Sn (No. 225); GGA-PBEsol; magnetization M 0.00 Bohr magnetons per atom
Mg3BaSiN4 (No. 8); r2SCANh; magnetization M 0.00 Bohr magnetons per atom
SnHgSr (No. 194); r2SCAN+rVV10; magnetization M 0.00 Bohr magnetons per atom
Bi4InSe7 (P-3m1); r2SCAN+rVV10; magnetization M 0.00 Bohr magnetons per atom
wurtzite ZnSe (No. 186); r²SCAN; magnetization M 0.00 Bohr magnetons per atom
cubic BaF2 (Fm-3m); r²SCAN; magnetization M 0.00 Bohr magnetons per atom
SnAg3Te3 (No. 148); HSE; magnetization M 0.00 Bohr magnetons per atom
Sc5SbTe4 (No. 166); r²SCAN; magnetization M 0.00 Bohr magnetons per atom
NiSr2 (No. 12); r²SCAN (remark: the magnetic order is undecided); magnetization M 0.08 Bohr magnetons per atom
Cu3In2GaS6 (C2); HSE; magnetization M 0.00 Bohr magnetons per atom
Ta2Se (No. 129); r2SCAN+rVV10; magnetization M 0.00 Bohr magnetons per atom
T2-V5SiB2; GGA-PBEsol; magnetization M 0.00 Bohr magnetons per atom
CsSO2F (No. 62); HSE; magnetization M 0.00 Bohr magnetons per atom
Dy3Ga5O12 (Ia-3d); r²SCAN (remark: 4f moments left out); magnetization M 0.00 Bohr magnetons per atom
α-BiB3O6 (No. 5); HSE; magnetization M 0.00 Bohr magnetons per atom
Ru6Ta2B (No. 225); r²SCAN; magnetization M 0.00 Bohr magnetons per atom
Ga5Ir6Fe (No. 71); r²SCAN; magnetization M 0.37 Bohr magnetons per atom
Zn3MgSr3 (No. 63); r²SCAN; magnetization M 0.05 Bohr magnetons per atom
BiRhSr (No. 62); r²SCAN; magnetization M 0.00 Bohr magnetons per atom
AlTi3O (No. 221); r²SCAN (remark: the magnetic order is undecided); magnetization M 0.28 Bohr magnetons per atom
CdNa4P2 (No. 166); HSE; magnetization M 0.00 Bohr magnetons per atom
TiAs (No. 225); r²SCAN; magnetization M 0.00 Bohr magnetons per atom
Ag2In2Te3S (C2); r2SCAN+rVV10; magnetization M 0.00 Bohr magnetons per atom
PdSm4O7 (No. 2); r²SCAN (remark: 4f moments left out); magnetization M 0.00 Bohr magnetons per atom